Relaxed structures from a DFT study of Au on Ge's site in Ge4SeS3 (P-1)

They can include metastable forms and reference structures, such as a clean host or a free molecule. Learned potentials proposed many of the starting structures, and made any amorphous part.

A periodic cell (AuGe31S24Se8, charge -1), relaxed in r2SCAN+rVV10 with forces of up to 0.10 eV/Å left:
64
Lattice="2.3529 -11.3034 -0.0003 -11.5463 -0.0593 -0.0006 -3.515 2.8268 -10.6645" pbc="T T T"
Ge -1.107 -7.384 -9.476
Ge -6.818 -7.427 -9.441
Ge -4.497 -4.621 -9.359
Ge -8.036 -1.777 -9.415
Ge -2.247 -1.739 -9.408
Ge -11.483 1.019 -9.356
Ge -5.722 1.052 -9.397
Ge -10.304 -4.634 -9.348
S -9.188 -7.856 -9.075
S -3.463 -7.832 -9.082
S -12.689 -5.02 -9.051
S -6.909 -5.003 -9.05
S -10.406 -2.213 -9.056
S -4.615 -2.205 -9.067
S -8.111 0.633 -9.056
S -13.866 0.615 -9.038
Se -0.569 -7.743 -6.97
S -9.758 -5.04 -6.99
S -3.977 -5.013 -6.997
S -10.956 0.621 -6.992
S -5.199 0.654 -7.032
Se -6.35 -7.799 -6.94
Se -7.525 -2.144 -6.922
Se -1.759 -2.1 -6.904
Ge -9.615 -7.443 -6.702
Ge -3.83 -7.42 -6.715
Ge -7.385 -4.667 -6.691
Ge -1.605 -4.63 -6.672
Ge -10.802 -1.774 -6.68
Ge -5.02 -1.735 -6.692
Ge -8.575 0.983 -6.677
Ge -2.841 1.05 -6.653
Ge -4.311 -9.488 -4.012
Ge -7.702 -6.77 -3.957
Ge -2.008 -6.611 -4.001
Ge -5.304 -3.867 -3.962
S -2.012 -8.973 -3.949
Ge -11.114 -3.906 -3.931
Ge -8.867 -1.097 -3.917
Ge -9.911 -9.514 -3.819
Ge -3.111 -1.134 -3.821
S -7.508 -9.162 -3.668
Se -10.996 -6.434 -3.736
Se -5.186 -6.388 -3.745
S -2.924 -3.558 -3.656
S -8.742 -3.502 -3.653
Se -12.117 -0.774 -3.718
Se -6.352 -0.709 -3.728
Au -0.913 -9.843 -2.067
S -4.606 -9.167 -1.619
S -2.318 -6.372 -1.599
S -8.088 -6.309 -1.593
S -5.825 -3.54 -1.598
S -0.04 -3.498 -1.565
S -9.253 -0.67 -1.552
S 1.338 -9.092 -1.455
S -3.461 -0.901 -1.451
Ge -6.996 -9.533 -1.303
Ge -8.197 -3.914 -1.308
Ge -2.438 -3.946 -1.287
Ge -10.46 -6.808 -1.238
Ge -4.682 -6.764 -1.249
Ge -11.633 -1.131 -1.244
Ge -5.805 -1.114 -1.233

A periodic cell (AuGe31S24Se8, atomic moments summing to 0.8 μB), relaxed in r2SCAN+rVV10 with forces of up to 0.11 eV/Å left:
64
Lattice="2.3529 -11.3034 -0.0003 -11.5463 -0.0593 -0.0006 -3.515 2.8268 -10.6645" pbc="T T T"
Ge -6.892 -7.276 -9.654
Ge -12.545 -7.451 -9.455
Ge -4.655 -4.567 -9.547
Ge -8.04 -1.779 -9.427
Ge -2.242 -1.785 -9.44
Ge -11.448 1.027 -9.409
Ge -5.705 0.966 -9.425
Ge -10.286 -4.63 -9.339
S -3.416 -7.855 -9.158
S -9.233 -7.845 -9.144
S -7.016 -4.909 -9.099
S -10.409 -2.208 -9.072
S -4.632 -2.162 -9.127
S -13.837 0.586 -9.113
S -8.091 0.639 -9.085
S -12.659 -5.056 -9.045
S -4.035 -4.996 -7.161
Se -6.363 -7.757 -7.13
S -5.147 0.649 -7.063
S -9.778 -5.046 -6.988
S -10.931 0.638 -7.039
Se -0.556 -7.816 -6.941
Se -7.535 -2.118 -6.932
Se -1.759 -2.139 -6.932
Ge -3.91 -7.349 -6.754
Ge -2.762 0.966 -6.757
Ge -9.585 -7.459 -6.743
Ge -1.679 -4.67 -6.695
Ge -7.404 -4.649 -6.693
Ge -10.792 -1.769 -6.709
Ge -5.019 -1.757 -6.737
Ge -8.561 1.042 -6.73
Ge -7.723 -6.747 -3.977
Ge -5.35 -3.865 -4.006
Ge -9.949 -9.495 -3.884
Ge -11.173 -3.888 -3.948
Ge -3.13 -1.101 -3.907
Ge -8.897 -1.042 -3.937
Se -5.209 -6.387 -3.789
Ge -3.914 -9.486 -3.743
S -7.532 -9.136 -3.696
Ge -1.9 -6.953 -3.721
Se -10.982 -6.417 -3.676
S -2.97 -3.553 -3.719
S -8.791 -3.465 -3.682
Se -12.15 -0.74 -3.749
Se -6.361 -0.709 -3.697
S -1.679 -9.216 -2.929
S -8.069 -6.279 -1.605
S -5.866 -3.545 -1.625
S -0.099 -3.457 -1.597
S -9.309 -0.651 -1.58
S -4.713 -9.115 -1.526
S 1.418 -9.086 -1.509
S -2.385 -6.255 -1.495
S -3.461 -0.981 -1.531
Ge -7.122 -9.525 -1.311
Ge -4.763 -6.685 -1.261
Ge -8.247 -3.878 -1.343
Ge -2.513 -3.797 -1.34
Ge -0.133 -1.045 -1.271
Ge -10.393 -6.819 -1.208
Ge -5.799 -1.162 -1.234
Au -0.938 -9.823 -0.623

A periodic cell (AuGe31S24Se8, charge +2, atomic moments summing to 0.7 μB), relaxed in r2SCAN+rVV10 with forces of up to 0.10 eV/Å left:
64
Lattice="2.3529 -11.3034 -0.0003 -11.5463 -0.0593 -0.0006 -3.515 2.8268 -10.6645" pbc="T T T"
Ge -13.775 -1.87 -9.54
Ge -8.083 -1.742 -9.496
Ge -12.515 -7.523 -9.391
Ge -6.815 -7.226 -9.447
Ge -11.4 1.011 -9.417
Ge -10.295 -4.657 -9.328
Ge -4.733 -4.675 -9.25
Ge -5.651 0.907 -9.348
S -4.608 -2.328 -9.206
S -13.822 0.552 -9.153
S -9.14 -7.848 -9.107
S -10.434 -2.219 -9.072
S -8.075 0.689 -9.131
S -3.275 -8.038 -8.961
S -12.672 -5.095 -8.993
S -7.063 -4.895 -8.956
S -4.005 -5.094 -7.062
S -10.93 0.611 -7.052
Se -6.309 -7.776 -7.033
Se -7.549 -2.088 -6.973
S -5.086 0.5 -7.027
Se -0.484 -7.89 -6.893
S -9.822 -5.058 -6.948
Se -1.713 -2.209 -6.912
Ge -5.03 -1.884 -6.777
Ge -2.709 0.896 -6.787
Ge -8.561 0.99 -6.77
Ge -9.531 -7.467 -6.684
Ge -1.62 -4.762 -6.658
Ge -10.71 -1.771 -6.696
Ge -3.82 -7.49 -6.647
Ge -7.493 -4.593 -6.555
Ge -2.811 -1.37 -4.603
Ge -4.245 -9.505 -4.011
Ge -5.296 -3.811 -3.965
Ge -9.029 -1.103 -3.985
Ge -7.719 -6.734 -3.944
Ge -11.11 -3.916 -3.925
Ge -10.027 -9.509 -3.8
Ge -1.867 -6.961 -3.771
Se -5.204 -6.335 -3.766
S -2.869 -3.652 -3.767
Se -6.535 -0.69 -3.806
S -7.623 -9.135 -3.664
Se -10.959 -6.455 -3.669
S -8.742 -3.494 -3.675
Se -12.102 -0.752 -3.719
S -1.845 -9.537 -3.604
S -3.819 0.383 -2.028
S -4.685 -9.146 -1.666
S -8.018 -6.265 -1.586
S 0.006 -3.528 -1.557
S -5.744 -3.327 -1.624
S -9.331 -0.66 -1.603
S -2.342 -6.348 -1.537
S 1.27 -9.05 -1.405
Ge -2.397 -3.894 -1.379
Ge -5.993 -0.842 -1.38
Ge -7.072 -9.522 -1.307
Ge -4.739 -6.726 -1.288
Ge -8.121 -3.838 -1.336
Ge -10.356 -6.759 -1.185
Ge -0.126 -1.107 -1.212
Au -1.039 -9.36 -0.218

A periodic cell (AuGe31S24Se8, charge -3), relaxed in r2SCAN+rVV10 with forces of up to 0.13 eV/Å left:
64
Lattice="2.3529 -11.3034 -0.0003 -11.5463 -0.0593 -0.0006 -3.515 2.8268 -10.6645" pbc="T T T"
Ge -6.767 -7.156 -10.254
Ge -4.686 -4.655 -10.061
Ge -8 -1.774 -9.369
Ge -2.415 -1.651 -9.389
Ge -1.038 -7.472 -9.294
S -6.962 -4.931 -9.289
Ge -10.267 -4.69 -9.33
Ge -11.6 1.127 -9.346
Ge -5.642 0.996 -9.244
S -9.485 -7.861 -9.071
S -10.383 -2.242 -9.076
S -4.736 -1.911 -9.072
S -12.631 -5.069 -9.049
S -8.069 0.623 -9.037
S -3.398 -7.909 -8.893
S -13.943 0.663 -8.945
S -3.97 -5.042 -7.074
Se -6.365 -7.774 -6.969
S -9.662 -5.086 -7.004
S -10.962 0.632 -7.009
Ge -7.252 -4.772 -6.874
Se -7.515 -2.223 -6.906
Se -1.793 -2.112 -6.926
S -5.24 0.668 -6.857
Se -0.628 -7.706 -6.789
Ge -9.591 -7.508 -6.771
Ge -5.001 -1.779 -6.75
Ge -1.686 -4.656 -6.688
Ge -10.834 -1.763 -6.737
Ge -8.593 1.06 -6.677
Ge -3.887 -7.367 -6.596
Ge -2.892 1.08 -6.496
Ge -4.011 -9.517 -4.115
Ge -7.527 -6.867 -4.146
Ge -1.863 -6.825 -4.034
Ge -5.27 -3.925 -4.02
Ge -9.872 -9.497 -3.88
Ge -11.103 -3.9 -3.941
Ge -8.865 -1.104 -3.932
Ge -3.13 -1.103 -3.88
Se -6.347 -0.756 -3.752
S -7.446 -9.224 -3.674
S -1.751 -9.15 -3.709
Se -10.907 -6.41 -3.709
Se -5.072 -6.436 -3.693
S -2.927 -3.541 -3.678
Se -12.142 -0.742 -3.724
S -8.737 -3.51 -3.637
S -7.997 -6.338 -1.673
S -4.59 -9.17 -1.577
S -2.287 -6.291 -1.555
S -5.79 -3.579 -1.63
S -0.055 -3.452 -1.573
S -3.443 -0.831 -1.559
S -9.273 -0.673 -1.556
S 1.358 -9.146 -1.545
Ge -7.013 -9.543 -1.262
Ge -8.161 -3.973 -1.291
Ge -2.449 -3.837 -1.276
Ge -5.759 -1.176 -1.285
Ge -10.303 -6.858 -1.246
Ge -4.654 -6.737 -1.153
Ge -11.667 -1.085 -1.235
Au -1.146 -9.519 -0.838

A periodic cell (AuGe31S24Se8, charge -2, atomic moments summing to 0.6 μB), relaxed in r2SCAN+rVV10:
64
Lattice="2.3529 -11.3034 -0.0003 -11.5463 -0.0593 -0.0006 -3.515 2.8268 -10.6645" pbc="T T T"
Ge -6.739 -7.236 -9.822
Ge -4.605 -4.714 -9.653
Ge -12.431 -7.552 -9.352
Ge -7.979 -1.822 -9.406
Ge -2.337 -1.706 -9.448
Ge -11.516 1.096 -9.403
Ge -10.232 -4.67 -9.349
Ge -5.54 0.872 -9.284
S -6.969 -4.913 -9.156
S -9.324 -7.847 -9.092
S -12.601 -5.093 -9.081
S -10.374 -2.234 -9.094
S -4.68 -2.06 -9.101
S -7.993 0.585 -9.096
S -13.887 0.639 -9.027
S -3.202 -8.023 -8.934
Se -6.269 -7.794 -7.236
S -3.97 -5.094 -7.22
S -10.92 0.634 -7.067
S -9.715 -5.059 -6.991
Se -1.765 -2.122 -6.971
Se -7.513 -2.164 -6.907
S -5.142 0.592 -6.915
Se -0.501 -7.753 -6.848
Ge -7.336 -4.696 -6.754
Ge -1.649 -4.668 -6.76
Ge -10.796 -1.765 -6.753
Ge -8.534 1.036 -6.78
Ge -9.515 -7.476 -6.738
Ge -3.833 -7.432 -6.671
Ge -4.973 -1.831 -6.73
Ge -2.777 1.023 -6.599
Ge -4.089 -9.488 -4.038
Ge -1.946 -6.804 -4.005
Ge -7.73 -6.737 -3.979
Ge -5.337 -3.86 -3.988
Ge -10.018 -9.47 -3.856
Ge -11.129 -3.885 -3.949
Ge -8.87 -1.071 -3.942
Ge -3.165 -1.044 -3.867
Se -5.202 -6.387 -3.794
S -7.589 -9.12 -3.701
S -1.824 -9.112 -3.672
Se -10.965 -6.401 -3.717
S -8.757 -3.479 -3.652
S -2.977 -3.493 -3.699
Se -12.177 -0.715 -3.747
Se -6.357 -0.729 -3.721
S -4.647 -9.139 -1.623
S -8.081 -6.304 -1.599
S -2.347 -6.306 -1.607
S -5.825 -3.529 -1.606
S -0.081 -3.449 -1.6
S -9.299 -0.642 -1.59
S 1.245 -9.09 -1.517
S -3.471 -0.802 -1.531
Ge -7.041 -9.501 -1.331
Ge -4.7 -6.733 -1.282
Ge -8.205 -3.902 -1.297
Ge -2.492 -3.873 -1.329
Ge -0.14 -1.019 -1.276
Ge -10.446 -6.815 -1.232
Ge -5.784 -1.115 -1.244
Au -1.025 -9.712 -0.393

A periodic cell (AuGe31S24Se8, charge +1), relaxed in r2SCAN+rVV10:
64
Lattice="2.3529 -11.3034 -0.0003 -11.5463 -0.0593 -0.0006 -3.515 2.8268 -10.6645" pbc="T T T"
Au -1.553 -6.983 -9.87
Ge -6.789 -7.426 -9.451
Ge -10.295 -4.559 -9.394
Ge -4.497 -4.605 -9.359
Ge -13.73 -1.854 -9.385
Ge -7.939 -1.82 -9.377
Ge -11.395 0.971 -9.38
Ge -5.7 1.017 -9.379
S -9.163 -7.891 -9.155
S -13.806 0.595 -9.16
S -3.68 -7.961 -9.101
S -6.877 -5.015 -9.065
S -12.641 -4.696 -9.124
S -10.308 -2.179 -9.068
S -4.568 -2.195 -9.067
S -8.05 0.577 -9.068
Se -0.68 -7.64 -7.549
S -9.747 -5.041 -7.046
S -3.949 -5.03 -7.021
S -10.89 0.622 -7.002
S -5.118 0.632 -7.039
Se -6.352 -7.818 -6.934
Ge -9.784 -7.425 -6.907
Se -7.468 -2.177 -6.888
Se -1.743 -2.008 -6.881
Ge -2.796 1.2 -6.902
Ge -3.813 -7.439 -6.711
Ge -7.363 -4.715 -6.7
Ge -1.583 -4.582 -6.725
Ge -10.755 -1.771 -6.693
Ge -4.943 -1.773 -6.7
Ge -8.518 0.976 -6.702
Ge -11.096 -3.902 -3.958
Ge -5.333 -3.864 -3.971
Ge -8.853 -1.143 -3.987
Ge -3.077 -1.048 -3.963
Ge -9.841 -9.584 -3.859
Ge -4.178 -9.504 -3.916
Ge -7.721 -6.819 -3.924
Ge -1.971 -6.695 -3.9
Se -10.994 -6.438 -3.71
Se -5.216 -6.402 -3.724
S -8.717 -3.547 -3.67
S -2.956 -3.456 -3.669
Se -6.346 -0.729 -3.744
S -1.808 -9.09 -3.614
Se -12.106 -0.758 -3.621
S -7.531 -9.205 -3.488
S -8.105 -6.328 -1.58
S -2.356 -6.281 -1.553
S -5.797 -3.525 -1.606
S -0.028 -3.509 -1.572
S -9.176 -0.78 -1.578
S -3.504 -0.652 -1.6
S -4.637 -9.181 -1.525
S 1.119 -9.113 -1.449
Ge -1.339 -9.566 -1.25
Ge -8.186 -3.906 -1.313
Ge -2.441 -3.85 -1.301
Ge -5.867 -1.118 -1.256
Ge -10.477 -6.673 -1.207
Ge -4.732 -6.739 -1.213
Ge -6.972 -9.715 -1.121
Ge -11.528 -1.185 -1.123

A periodic cell (AuGe31S24Se8, charge +1), relaxed in r2SCAN+rVV10:
64
Lattice="2.3529 -11.3034 -0.0003 -11.5463 -0.0593 -0.0006 -3.515 2.8268 -10.6645" pbc="T T T"
Au -1.474 -7.082 -10.028
Ge -6.752 -7.459 -9.43
Ge -10.315 -4.596 -9.405
Ge -4.487 -4.63 -9.353
Ge -13.718 -1.901 -9.37
Ge -7.944 -1.838 -9.378
Ge -11.368 0.934 -9.359
Ge -5.725 1.052 -9.406
S -9.132 -7.928 -9.158
S -13.784 0.547 -9.17
S -3.69 -7.923 -9.12
S -6.867 -5.044 -9.065
S -12.67 -4.754 -9.145
S -10.318 -2.214 -9.073
S -4.562 -2.216 -9.065
S -8.061 0.568 -9.073
Se -0.675 -7.674 -7.65
S -9.753 -5.068 -7.063
S -5.138 0.627 -7.072
S -3.947 -5.043 -7.015
S -10.885 0.587 -6.979
Se -6.345 -7.84 -6.914
Ge -9.8 -7.455 -6.932
Se -7.469 -2.196 -6.892
Se -1.727 -2.051 -6.867
Ge -2.813 1.193 -6.939
Ge -3.792 -7.452 -6.738
Ge -7.367 -4.74 -6.712
Ge -1.574 -4.633 -6.75
Ge -10.743 -1.814 -6.694
Ge -4.945 -1.777 -6.71
Ge -8.507 0.951 -6.701
Ge -5.332 -3.859 -3.967
Ge -8.855 -1.151 -3.995
Ge -3.071 -1.045 -3.957
Ge -9.841 -9.594 -3.893
Ge -4.201 -9.498 -3.919
Ge -7.725 -6.821 -3.925
Ge -1.988 -6.673 -3.894
Ge -11.102 -3.887 -3.941
Se -11.006 -6.425 -3.706
Se -5.217 -6.399 -3.722
S -8.722 -3.549 -3.659
S -2.955 -3.449 -3.652
Se -6.353 -0.726 -3.745
S -1.828 -9.075 -3.631
Se -12.114 -0.755 -3.562
S -7.54 -9.206 -3.471
S -8.111 -6.333 -1.584
S -5.802 -3.525 -1.605
S -9.168 -0.784 -1.578
S -3.527 -0.637 -1.602
S -4.644 -9.176 -1.527
S 1.095 -9.105 -1.504
S -2.366 -6.271 -1.544
S -0.035 -3.493 -1.549
Ge -1.362 -9.547 -1.272
Ge -8.188 -3.914 -1.3
Ge -2.447 -3.838 -1.284
Ge -5.882 -1.114 -1.254
Ge -10.485 -6.678 -1.204
Ge -4.745 -6.733 -1.21
Ge -6.974 -9.73 -1.111
Ge -11.496 -1.166 -1.067

A periodic cell (AuGe31S24Se8, atomic moments summing to 0.7 μB), relaxed in r2SCAN+rVV10:
64
Lattice="2.3529 -11.3034 -0.0003 -11.5463 -0.0593 -0.0006 -3.515 2.8268 -10.6645" pbc="T T T"
Ge -6.871 -7.456 -9.425
Au -1.754 -6.829 -9.425
Ge -4.508 -4.617 -9.375
Ge -13.772 -1.783 -9.427
Ge -7.952 -1.828 -9.374
Ge -11.474 1.02 -9.389
Ge -10.186 -4.615 -9.336
Ge -5.688 0.934 -9.349
S -3.717 -8.056 -9.117
S -9.25 -7.874 -9.092
S -6.89 -5.032 -9.062
S -12.531 -4.704 -9.096
S -10.3 -2.215 -9.069
S -4.599 -2.202 -9.074
S -8.065 0.552 -9.057
S -13.862 0.65 -9.102
Se -0.64 -7.71 -7.116
S -9.717 -5.055 -6.973
S -3.947 -5.054 -7.042
S -10.93 0.605 -7.025
S -5.138 0.599 -6.987
Se -6.416 -7.825 -6.916
Se -7.472 -2.186 -6.884
Se -1.76 -2.023 -6.919
Ge -9.721 -7.457 -6.759
Ge -2.799 1.116 -6.764
Ge -3.883 -7.484 -6.744
Ge -7.338 -4.716 -6.683
Ge -1.574 -4.562 -6.724
Ge -10.778 -1.778 -6.707
Ge -4.954 -1.801 -6.695
Ge -8.573 0.962 -6.695
Ge -4.145 -9.522 -3.959
Ge -7.69 -6.798 -3.963
Ge -1.929 -6.732 -3.959
Ge -11.074 -3.91 -3.971
Ge -5.314 -3.874 -3.981
Ge -8.849 -1.144 -3.967
Ge -3.071 -1.081 -3.992
Ge -9.885 -9.557 -3.924
S -1.773 -9.129 -3.659
Se -10.954 -6.442 -3.742
Se -5.18 -6.403 -3.749
S -8.702 -3.547 -3.664
S -2.939 -3.486 -3.69
Se -12.104 -0.766 -3.721
Se -6.342 -0.744 -3.745
S -7.524 -9.197 -3.624
S -4.629 -9.188 -1.586
S -8.076 -6.353 -1.601
S -2.311 -6.307 -1.591
S -5.774 -3.533 -1.612
S -0.018 -3.497 -1.596
S -9.225 -0.735 -1.595
S -3.476 -0.667 -1.626
S 1.147 -9.141 -1.529
Ge -7.01 -9.62 -1.254
Ge -1.267 -9.563 -1.296
Ge -8.163 -3.935 -1.308
Ge -2.418 -3.884 -1.32
Ge -5.842 -1.118 -1.257
Ge -10.45 -6.75 -1.245
Ge -4.684 -6.76 -1.244
Ge -11.61 -1.152 -1.217

A periodic cell (AuGe31S24Se8, charge -1), relaxed in r2SCAN+rVV10 with forces of up to 0.15 eV/Å left:
64
Lattice="2.3529 -11.3034 -0.0003 -11.5463 -0.0593 -0.0006 -3.515 2.8268 -10.6645" pbc="T T T"
Ge -6.884 -7.451 -9.401
Ge -4.485 -4.614 -9.379
Ge -7.981 -1.793 -9.391
Ge -13.774 -1.739 -9.42
Ge -11.496 1.056 -9.354
Ge -10.205 -4.6 -9.342
Ge -5.682 0.965 -9.346
S -3.691 -8.025 -9.187
Au -1.632 -6.926 -9.23
S -6.88 -5.021 -9.07
S -12.54 -4.733 -9.149
S -10.321 -2.182 -9.071
S -4.597 -2.19 -9.08
S -8.077 0.58 -9.064
S -13.867 0.682 -9.056
S -9.259 -7.851 -9.045
S -3.929 -5.041 -7.061
S -9.728 -5.03 -6.979
S -10.921 0.627 -6.997
S -5.135 0.632 -6.982
Se -6.371 -7.816 -6.904
Se -7.474 -2.176 -6.904
Se -1.744 -2.059 -6.918
Se -0.527 -7.79 -6.833
Ge -3.837 -7.484 -6.833
Ge -1.534 -4.588 -6.797
Ge -9.624 -7.453 -6.657
Ge -7.354 -4.699 -6.695
Ge -10.773 -1.762 -6.708
Ge -4.962 -1.761 -6.707
Ge -8.554 0.972 -6.693
Ge -2.746 1.048 -6.651
Ge -9.89 -9.519 -4.008
Ge -4.121 -9.509 -3.964
Ge -7.636 -6.766 -3.98
Ge -1.829 -6.784 -4.025
Ge -11.064 -3.879 -3.959
Ge -5.268 -3.868 -3.989
Ge -3.053 -1.102 -3.991
Ge -8.844 -1.11 -3.95
Se -10.887 -6.394 -3.695
Se -5.122 -6.383 -3.748
S -2.903 -3.506 -3.676
Se -12.098 -0.741 -3.72
Se -6.335 -0.727 -3.729
S -7.509 -9.166 -3.644
S -1.749 -9.173 -3.642
S -8.693 -3.508 -3.649
S -4.616 -9.172 -1.589
S 1.193 -9.14 -1.645
S -8.016 -6.327 -1.597
S -2.254 -6.322 -1.61
S -5.758 -3.527 -1.61
S -0.005 -3.474 -1.581
S -9.237 -0.679 -1.586
S -3.448 -0.684 -1.617
Ge -7.013 -9.56 -1.273
Ge -1.179 -9.563 -1.284
Ge -8.144 -3.92 -1.292
Ge -2.389 -3.914 -1.302
Ge -10.385 -6.785 -1.213
Ge -4.62 -6.749 -1.246
Ge -11.624 -1.113 -1.219
Ge -5.813 -1.113 -1.241

A periodic cell (AuGe31S24Se8, charge -1), relaxed in r2SCAN+rVV10 with forces of up to 0.14 eV/Å left:
64
Lattice="2.3529 -11.3034 -0.0003 -11.5463 -0.0593 -0.0006 -3.515 2.8268 -10.6645" pbc="T T T"
Ge -6.877 -7.462 -9.394
Ge -10.312 -4.604 -9.374
Ge -4.527 -4.603 -9.363
Ge -8.034 -1.777 -9.407
Ge -2.242 -1.712 -9.41
Ge -5.721 1.047 -9.369
Ge -11.481 1.029 -9.342
S -3.686 -7.927 -9.218
S -12.658 -4.785 -9.203
S -6.92 -5.029 -9.08
S -10.382 -2.177 -9.075
S -4.625 -2.181 -9.089
S -8.113 0.604 -9.06
S -13.863 0.653 -9.052
S -9.262 -7.868 -9.042
Au -1.467 -7.078 -8.82
S -9.781 -5.045 -7.007
S -3.995 -5.013 -7.036
S -10.954 0.62 -6.982
S -5.161 0.651 -7.004
Se -6.376 -7.797 -6.894
Ge -3.838 -7.453 -6.853
Se -7.522 -2.149 -6.919
Se -1.772 -2.087 -6.909
Ge -1.587 -4.626 -6.837
Se -0.421 -7.901 -6.688
Ge -9.534 -7.45 -6.666
Ge -7.412 -4.673 -6.719
Ge -10.801 -1.784 -6.704
Ge -5.013 -1.745 -6.724
Ge -2.756 0.926 -6.668
Ge -8.575 0.986 -6.691
Ge -9.924 -9.529 -3.952
Ge -4.144 -9.506 -3.955
Ge -7.678 -6.758 -3.97
Ge -1.873 -6.774 -3.991
Ge -11.102 -3.908 -3.957
Ge -5.306 -3.872 -3.977
Ge -3.096 -1.103 -3.988
Ge -8.884 -1.112 -3.949
Se -10.92 -6.419 -3.677
Se -5.158 -6.388 -3.744
S -8.733 -3.513 -3.652
S -2.942 -3.506 -3.666
Se -12.137 -0.76 -3.727
Se -6.372 -0.729 -3.738
S -7.542 -9.158 -3.643
S -1.782 -9.163 -3.62
S -4.66 -9.17 -1.59
S 1.167 -9.15 -1.589
S -8.054 -6.329 -1.586
S -2.304 -6.322 -1.591
S -5.796 -3.515 -1.605
S -0.039 -3.465 -1.587
S -9.268 -0.687 -1.587
S -3.483 -0.687 -1.611
Ge -7.049 -9.565 -1.276
Ge -1.207 -9.568 -1.253
Ge -8.183 -3.919 -1.295
Ge -2.423 -3.911 -1.294
Ge -10.424 -6.791 -1.177
Ge -4.674 -6.746 -1.238
Ge -5.852 -1.097 -1.248
Ge -0.117 -1.053 -1.226

A periodic cell (AuGe31S24Se8, charge -2, atomic moments summing to 0.6 μB), relaxed in r2SCAN+rVV10:
64
Lattice="2.3529 -11.3034 -0.0003 -11.5463 -0.0593 -0.0006 -3.515 2.8268 -10.6645" pbc="T T T"
Au -12.73 -7.316 -10.206
Ge -6.783 -7.502 -9.395
Ge -10.368 -4.588 -9.4
Ge -13.718 -1.849 -9.392
Ge -8.015 -1.798 -9.43
Ge -11.445 0.997 -9.362
Ge -5.72 1.09 -9.407
Ge -4.446 -4.676 -9.347
S -3.551 -7.883 -9.157
S -9.17 -7.891 -9.094
S -6.85 -5.067 -9.074
S -12.689 -4.889 -9.138
S -10.379 -2.179 -9.065
S -4.561 -2.242 -9.086
S -13.821 0.59 -9.081
S -8.095 0.601 -9.082
Se -0.577 -7.762 -7.132
S -9.765 -5.032 -7.063
S -5.163 0.635 -7.058
S -3.912 -5.08 -7.018
S -10.921 0.617 -6.98
Se -6.314 -7.839 -6.892
Se -7.483 -2.187 -6.945
Se -1.731 -2.095 -6.882
Ge -3.736 -7.505 -6.816
Ge -1.519 -4.676 -6.794
Ge -9.708 -7.446 -6.711
Ge -7.396 -4.721 -6.728
Ge -10.777 -1.775 -6.678
Ge -4.97 -1.756 -6.738
Ge -8.541 0.957 -6.705
Ge -2.796 1.115 -6.697
Ge -1.934 -6.752 -4.086
Ge -9.909 -9.54 -4.002
Ge -4.222 -9.503 -3.966
Ge -7.711 -6.843 -3.89
Se -10.973 -6.379 -3.867
Ge -5.297 -3.885 -3.937
Ge -11.15 -3.83 -3.942
Ge -8.912 -1.082 -3.913
Ge -3.042 -1.079 -3.923
S -1.818 -9.156 -3.794
Se -6.384 -0.737 -3.769
Se -5.191 -6.414 -3.703
S -8.746 -3.49 -3.686
S -2.925 -3.494 -3.627
Se -12.131 -0.708 -3.51
S -7.616 -9.181 -3.39
S 0.927 -8.981 -1.745
S -2.269 -6.363 -1.655
S -4.492 -9.206 -1.604
S -8.166 -6.292 -1.579
S 0.022 -3.621 -1.58
S -5.821 -3.511 -1.598
S -3.549 -0.619 -1.594
S -9.164 -0.782 -1.506
Ge -1.408 -9.464 -1.411
Ge 0.942 -6.57 -1.359
Ge -2.327 -3.955 -1.284
Ge -8.234 -3.882 -1.331
Ge -5.9 -1.074 -1.275
Ge -4.62 -6.846 -1.234
Ge -7.085 -9.759 -0.916
Ge -11.503 -1.016 -0.91

A periodic cell (AuGe31S24Se8, charge -3), relaxed in r2SCAN+rVV10:
64
Lattice="2.3529 -11.3034 -0.0003 -11.5463 -0.0593 -0.0006 -3.515 2.8268 -10.6645" pbc="T T T"
Au -12.729 -7.314 -10.174
Ge -6.843 -7.484 -9.397
Ge -13.724 -1.84 -9.371
Ge -8.041 -1.782 -9.43
Ge -11.498 1.04 -9.395
Ge -5.735 1.079 -9.379
Ge -4.447 -4.682 -9.34
Ge -10.366 -4.572 -9.348
S -3.564 -7.886 -9.13
S -9.243 -7.846 -9.08
S -6.864 -5.059 -9.055
S -12.701 -4.87 -9.09
S -4.558 -2.249 -9.065
S -13.861 0.62 -9.059
S -10.399 -2.156 -9.024
S -8.119 0.611 -9.049
Se -0.605 -7.746 -6.955
S -3.936 -5.081 -6.998
S -9.773 -5.01 -6.992
S -5.166 0.623 -7.017
S -10.958 0.654 -6.995
Se -6.358 -7.824 -6.886
Se -7.492 -2.173 -6.937
Se -1.748 -2.082 -6.855
Ge -3.779 -7.513 -6.811
Ge -1.549 -4.662 -6.768
Ge -7.401 -4.697 -6.693
Ge -4.984 -1.767 -6.705
Ge -8.587 0.972 -6.673
Ge -9.703 -7.431 -6.642
Ge -10.805 -1.725 -6.641
Ge -2.797 1.097 -6.64
Ge -1.796 -6.865 -4.235
Ge -9.909 -9.533 -4.01
Ge -4.11 -9.524 -3.992
Ge -7.687 -6.861 -3.874
Se -10.889 -6.384 -3.869
Ge -5.266 -3.917 -3.902
Ge -11.142 -3.836 -3.929
Ge -3.028 -1.095 -3.874
S -1.689 -9.254 -3.817
Ge -8.937 -1.035 -3.824
Se -6.385 -0.763 -3.762
Se -5.163 -6.439 -3.684
S -8.745 -3.453 -3.671
S -2.903 -3.522 -3.606
Se -12.121 -0.703 -3.508
S -7.619 -9.184 -3.398
S 0.949 -8.967 -1.771
S -4.318 -9.255 -1.666
S -2.211 -6.417 -1.709
S -8.159 -6.272 -1.565
S 0.062 -3.736 -1.599
S -5.816 -3.523 -1.572
S -3.546 -0.639 -1.555
Ge -1.394 -9.443 -1.421
Ge 0.928 -6.559 -1.355
S -9.183 -0.753 -1.423
Ge -2.268 -4.036 -1.28
Ge -8.235 -3.877 -1.324
Ge -5.897 -1.07 -1.269
Ge -4.53 -6.931 -1.245
Ge -7.1 -9.732 -0.781
Ge -11.515 -0.973 -0.8
